Calculated properties

r2SCAN run on Ca₄Mg₃Ga (space group P4/mmm) finished: bare intraband plasma frequency ħω_p = 4.84 eV, lowest unscreened intraband plasma energy over electric-field directions = 4.47 eV, lowest plasmon frequency = 10.21 eV, −ε_1/ε_2 at 633 nm = 0.80, solar absorptivity of the opaque material = 30 %, daylight transmittance of a 10 nm film = 41 %
r²SCAN+rVV10 run on TaPd₂Te₃ (space group P2₁/m) finished: bare intraband plasma frequency ħω_p = 2.15 eV, lowest unscreened intraband plasma energy over electric-field directions = 0.92 eV, lowest plasmon frequency = 16.85 eV, solar absorptivity of the opaque material = 57 %, daylight transmittance of a 10 nm film = 31 %, width of the photon-energy range with hyperbolic dispersion = 0.00 eV
r2SCAN run on V2WMn3 (space group P4/mmm) finished: bare intraband plasma frequency ħω_p = 4.77 eV, lowest unscreened intraband plasma energy over electric-field directions = 4.36 eV, lowest plasmon frequency = 16.39 eV, solar absorptivity of the opaque material = 43 %, daylight transmittance of a 10 nm film = 24 %, width of the photon-energy range with hyperbolic dispersion = 0.00 eV
r2SCAN run on Zr₃RuRh₂Ga₃ (space group P-62m) finished: bare intraband plasma frequency ħω_p = 2.62 eV, lowest unscreened intraband plasma energy over electric-field directions = 2.43 eV, lowest plasmon frequency = 15.77 eV, solar absorptivity of the opaque material = 48 %, daylight transmittance of a 10 nm film = 20 %, width of the photon-energy range with hyperbolic dispersion = 0.00 eV